At the GGA-PBEsol level, the band of the umbrella of CH3 bonded to N (mixed with the antisymmetric deformation of CH3 bonded to Si; 2 modes per cell) at the reacting site before the step O-H* + O-SiMe2(NMe2)* → (O)2SiMe2* + HNMe2 (earlier: SiMe2(NMe2)2 binds at O-H and loses NMe2 as HNMe2) on SiO2 (amorphous, surface OH: 4.1 nm⁻²) (computational cell 1.5 nm² in area) (remark: such values missed their lab check in r2SCAN+rVV10; one small patch, and a learned potential made the glass) shows a harmonic wavenumber (intensity-weighted mean) of 1379 cm-1.

At the rev-vdW-DF2 level, the band of the antisymmetric Si-H stretch of SiH3 bonded to Ge (4 modes per cell) at the reacting site after the step Si2H6(g) → SiH3* + SiH3* (at neighbouring atoms of two dimers in one row (bare Ge and bare Ge)) on otherwise H-terminated Si(001)-2×1 (computational cell 2.4 nm² in area) (remark: the product may have lower forms) shows a harmonic wavenumber (intensity-weighted mean) of 2146 cm-1.